Computed values

Formula  Symmetry  Functional  Remark  Formation energy [eV/atom]  expt.
CrFe11Si4  R-3m, rhombohedral  DFT (PBE)  -  -0.31  -
Sn2HfTiO6  P4/mmm, tetragonal  MACE-MPA-0 (machine-learned potential)  -  -2.46  -
NiAs  Cmc21  DFT (PBE)  -  -0.29  NiAs (hexagonal, P63/mmc): formation enthalpy = -72 kJ/mol (298 K)
HfZrNb2O8  Pm, monoclinic  MACE-MPA-0 (machine-learned potential)  -  -3.06  -
MnSnO2Br2  Pmm2, orthorhombic  rev-vdW-DF2  -  -1.29  -
AgInS2  Pna21  SevenNet-l3i5 (machine-learned potential)  -  -0.44  -
CaIrSi3  I4mm, tetragonal  LAK  doubtful: it includes the strain energy of another functional's geometry  -0.57  -
ordered W0.25Mo0.75N  P-6m2, hexagonal  DFT-LDA  -  -0.74  -